DFT results

PBEsol ΔSCF on r²SCAN geometries predicts that Ta on W's site next to interstitial H in 2H-WS2 (space group P63/mmc) (2H polytype, at the measured lattice, charge 0, atom: Ta with 1 H at 1.91 Å and 6 S at 2.42 to 2.47 Å, part of the defect) (remark: such values missed their lab check, which had only other elements; the frozen core may make Ta's shifts 10 to 20% too large) has a core-level Ta 4f binding-energy shift (relative to Ta on W's site at charge -1) of 0.76 eV.
PBEsol ΔSCF on r²SCAN geometries predicts that a Ta atom (bonded to 5 N at 1.97 to 2.53 Å; 2.0 Å from the defect's centre; in the electrode's outer plane) at an O vacancy (2.0 Å into the monoclinic HfO2(001) from the electrode's outer plane) in a stack of metal-insulator-metal stack (monoclinic HfO$_2$(001), TaN(001) electrodes) (remark: atoms' shifts narrowly missed their lab check; one small model of the interface; the stack has a lower, rebuilt form; atoms move off their sites) has a core-level Ta 4f binding-energy shift (relative to the same atom without the defect) of -0.04 eV, an initial-state part of the Ta 4f shift (relative to the same atom without the defect) of -0.03 eV and a final-state (screening) part of the Ta 4f shift (relative to the same atom without the defect) of -0.01 eV.